Computed values

crystal	case	functional	remark	result
C_O with an additional H near the a-SiO2/a-InGaZnO4 interface, model 2	1.7 Å into the amorphous SiO2 from interface 1	HISS	one site in one model; a metastable level in HSE06; the passivant doesn't stay bonded at the defect; its depth differs with its charge; the same calculation in HSE06 missed its lab check	defect level (+2/+1) above EV of a-InGaZnO4 1.67 eV
an O vacancy with 2 N in place of 2 O beside it near the interface of amorphous Al2O3 on amorphous InGaZnO4	0.4 Å into the amorphous Al2O3 from interface 2	DFT (r2SCAN)	one site in one model; one charge is only metastable; the defect moves or rebonds away from this site; includes a wider rearrangement of the stack; an unsure charge correction; the same calculation in HSE06 missed its lab check	defect level (+2/+1) above EV of a-InGaZnO4 1.79 eV; defect level (+2/0) above EV of a-InGaZnO4 1.83 eV